Simulation summary

HISS+SOC gives TiTa2Nb5 (space group I4/mmm) (on the lattice of TiTa2W5) a density of states within about 0.2 eV of the Fermi level of 1.061 states/eV per atom. HSE03 gives rhombohedral Cu₂InN (space group No. 166) a density of states within about 0.2 eV of the Fermi level of 0.354 states/eV per atom and a mean Fermi velocity of 7.359 10⁵ m/s. HISS gives orthorhombic B₄NbTa₂ (space group No. 71) a density of states within about 0.2 eV of the Fermi level of 0.221 states/eV per atom. PBEsol gives monoclinic Mo₅NbZr₂ (space group No. 12) (on the lattice of Ti2NbMo5) a density of states within about 0.2 eV of the Fermi level of 0.785 states/eV per atom.